Task: estimate the r²SCAN + Landauer transport result for Co solute at the fcc Cu Σ3 (111)[1-10] STGB (coherent twin) (substituting for Cu, 1.51 solute atoms per nm²) (remark: this method missed its lab check on pure metals' clean boundaries; the solute hardly binds there; the solute's site lies off the boundary plane; the functionals differ widely on the added resistance; what a magnetic solute adds depends strongly on the functional; may not be converged).
Answer: specific resistance of one spin channel alone (spin up) 0.0605 fΩ m² and specific resistance of one spin channel alone (spin down) 0.160 fΩ m²

Task: estimate the ωB97X-D3(BJ) result for the product complex of the gas-phase silylation Cu(hfac)(vtms) + SiH4 → Cu(SiH3)(vtms) + Hhfac (singlet; Hhfac: hexafluoroacetylacetone (enol), hfac: hexafluoroacetylacetonate, vtms: vinyltrimethylsilane, SiC5H12).
Answer: entropy at 298 K and 1 bar relative to the separated reactants -127.9 J/(mol K) and total Hirshfeld charge on the first reactant's atoms 0.22 e

Task: estimate the optB88-vdW//rev-vdW-DF2 result for the reaction Mo(CH2CHCH2)Cp(CO)2* + O* → Mo(CH2CHCH2)Cp(CO)* + CO2* on Mo(110) (remark: this method puts whole depositions too far uphill).
Answer: reaction energy (each species adsorbed separately) 1.41 eV

Q: What does ωB97M-V without VV10//ωB97X-D3(BJ) give for gaseous NiCl2(SMe2) (name: dichloro(dimethyl sulfide)nickel) (remark: not checked against measurements)?
A: The mean static electronic polarizability is 15.2 Å³.

Q: What does ωB97M-V/SMD//B3LYP-D4 give for the first transition state in the aqueous cleavage of the Mo-O bond of MoO2(OH)-OMoO2OH (a cluster model of MoO3) by HF2⁻ with NH4⁺ (3 further explicit waters, etchant at 1 mol/L, its parts already together, a path on which the metal first binds the new group; at this point: Mo-F forms and H transfer)?
A: The Mo-O Wiberg bond order (bond to the leaving group) is 0.77, the intrinsic atomic orbital charge on the central Mo is 1.94 e, the intrinsic atomic orbital charge on the leaving O is -0.82 e and the Mo-F Wiberg bond order (forming bond) is 0.08.

Q: What does DFT (PBEsol) give for Si substituting for Co at the coincidence interface of B20 CoSi(001) with Ta-terminated WC-type TaN(0001) (one antisite atom per 1.54 nm², matched at 8:21 surface cells, rotated by 0°, TaN strained by -0.5% and -1.5%) (remark: not checked against measurements; an idealized interface, with no sites tried inside the TaN; the interface was relaxed in a higher electronic state)?
A: The segregation energy from a substitutional site in bulk CoSi (negative if bound) (most stable site) is -1.97 eV.

Task: estimate the BEEF-vdW on rev-vdW-DF2 geometries result for an ordered monolayer of the thiol C12H23F3S (R-SH → RS* + H*, R = 12,12,12-trifluorododecyl, H* on a surface anion) on clean monoclinic HfO2(-111) (remark: not checked against measurements; a small difference, which magnifies errors; at one density or more, protons moved, so the layer isn't quite the equation's product).
Answer: reaction energy per added molecule (on going from 2.29 to 4.58 per nm², negative if favourable) -0.2 eV

Task: estimate the r²SCAN+rVV10 result for polar orthorhombic ZrO2 (space group 29) with cation-site Al at 6.25% and compensating O vacancies on 1.56% of the O sublattice ((111) film at -1% biaxial strain, one quasi-random Zr30Al2O63 cell) (remark: the polar phase is strongly distorted).
Answer: volume per cation site 33.32 Å³, mean polar displacement of the anions from their fluorite sites 0.211 Å and mean in-plane stress (positive if tensile) -3.0 GPa

Q: What does DFT (r2SCAN) give for an isolated 1.73 nm thick (100) slab of iridium in Fm-3m, cubic (9 atomic layers, 300 K, current along [001]) (remark: not checked against measurements)?
A: The ballistic conductance per width is 36.5 G₀/nm, the ballistic conductance per cross-sectional area is 1.63 ×10¹⁵ S/m², the ratio to the bulk's ballistic conductance per area is 0.806 and the ratio to the bulk's conductivity (at the same constant relaxation time) is 0.659.

Q: What does RPBE + Boltzmann transport give for Mg2Ni3P in R-3m, rhombohedral (remark: the same calculation in r2SCAN missed its lab check)?
A: The phonon-limited resistivity at 295 K (along a) is 29.6 μΩ cm, the phonon-limited resistivity at 295 K (along c) is 11.0 μΩ cm and the phonon-limited resistivity at 295 K (averaged over directions) is 18.9 μΩ cm.

Q: What does DFT-LDA give for oxygen-deficient Ga-doped rutile TiO2 (2 Ti-site Ga and 1 O vacancy in 8 f.u.) (lowest arrangement found, (001) film at -2% biaxial strain, space group Cm, the ideal rutile cell's axes a ≤ b) (remark: not checked against measurements; functionals disagree on whether it's polar; undoped rutile TiO2 comes out much too soft; includes local shifts around the defects)?
A: The mean polar displacement of Ti along a is 0.061 Å, the mean polar displacement of Ti along b is 0.061 Å, the mean polar displacement of Ti along c is 0.067 Å and the ionic polarization from formal charges is 12.8 μC/cm².

Task: estimate the harmonic transition-state theory on optB88-vdW//rev-vdW-DF2 result for the elementary step *AlH3Cl + *WO2Cl → *WHO2Cl + *AlH2Cl on the W(110) surface (remark: the same calculation in rev-vdW-DF2 missed its lab check on barriers).
Answer: log10 of the forward rate constant in s⁻¹ (200 °C, per site at unit coverages) 7.1, log10 of the forward rate constant in s⁻¹ (300 °C, per site at unit coverages) 8.0, log10 of the forward rate constant in s⁻¹ (400 °C, per site at unit coverages) 8.6 and log10 of the backward rate constant in s⁻¹ (300 °C, per site at unit coverages) 10.6